amorphous InGaZnO₄ (a-InGaZnO₄), In atom (neighbours O at 2.08, 2.09, 2.13, 2.20 and 2.27 Å; nearest metal Zn at 3.11 Å; 2.35 Å from the defect) at an O vacancy (charge +2; the missing O was bonded to 3 In and 1 Zn; nearest metals In at 2.2 Å, In at 2.4 Å, Zn at 2.5 Å, In at 2.5 Å and Zn at 3.1 Å)
functional: LAK on r²SCAN geometries
remark: such values missed their lab check, which had only other elements; a learned potential made the glass
C_Q(¹¹⁵In): 191 MHz
asymmetry ηQ of the quadrupole coupling tensor: 0.13